DFT results

formula	case	theory	remark	segregation energy from the same sort of site in bulk NiSi (negative if bound) (most stable site) [eV]
S substituting for Ni at the (101) twin boundary in MnP-type NiSi	0.99 solute atoms per nm²	RPBE	not checked against measurements; a lower structure may exist	-1.47